First-principles data

Compound	Space group	Case	Functional	Remark	Result
A15 V$_{3}$Ge	No. 223	-	DFT-LDA	-	DOS within ~0.2 eV of E$_{F}$ 1.509 states/eV per atom
Co$_{6}$NbTa	No. 123	under uniaxial strain of +4.5% in the [001] direction	GGA-PBEsol	-	DOS within ~0.2 eV of E$_{F}$ 1.108 states/eV per atom; elastic strain energy 19.96 meV atom⁻¹; uniaxial normal stress (compression negative) 12.14 GPa
ZrN	No. 194	-	LAK	-	DOS within ~0.2 eV of E$_{F}$ 0.272 states/eV per atom; mean Fermi speed 4.517 10⁵ m/s
TiHfTe$_{4}$	No. 164	uniaxial [11$\bar{2}$0] strain of -1.5%, laterally clamped	PBE+D3(BJ)	-	DOS within ~0.2 eV of E$_{F}$ 0.399 states/eV per atom; elastic strain energy 1.683 meV atom⁻¹; uniaxial normal stress (compression negative) -1.351 GPa
HfZr2TiN4	Pmm2	+2% biaxial strain in the (001) plane	r²SCAN	-	DOS within ~0.2 eV of E$_{F}$ 0.305 states/eV per atom; elastic strain energy 15.48 meV atom⁻¹; average in-plane stress (tensile positive) 10.79 GPa
Ag$_{3}$Cu$_{3}$Ni$_{2}$	No. 187	-	DFT-LDA	-	DOS within ~0.2 eV of E$_{F}$ 0.509 states/eV per atom
GaLiSSe	No. 156	-	PBE+D3(BJ)	-	DOS within ~0.2 eV of E$_{F}$ 0.190 states/eV per atom
In$_{2}$PSb	No. 156	under 2 GPa pressure	DFT-LDA	-	DOS within ~0.2 eV of E$_{F}$ 0.051 states/eV per atom
Ga5Sb4As	R3m	-	revTPSS	doubtful	DOS within ~0.2 eV of E$_{F}$ 0.025 states/eV per atom
Sn$_{2}$CuAg$_{2}$Ni$_{3}$	No. 25	+3% biaxial strain parallel to (001)	AM05	-	DOS within ~0.2 eV of E$_{F}$ 0.493 states/eV per atom
δ1-MoN	-	-	GGA-PBEsol	-	DOS within ~0.2 eV of E$_{F}$ 0.531 states/eV per atom; mean Fermi speed 6.425 10⁵ m/s
Al$_{2}$NiRu	No. 123	under uniaxial strain of -0.8% in the [001] direction	r²SCAN	-	DOS within ~0.2 eV of E$_{F}$ 0.325 states/eV per atom; mean Fermi speed 5.584 10⁵ m/s; elastic strain energy 0.696 meV atom⁻¹; uniaxial normal stress (compression negative) -2.364 GPa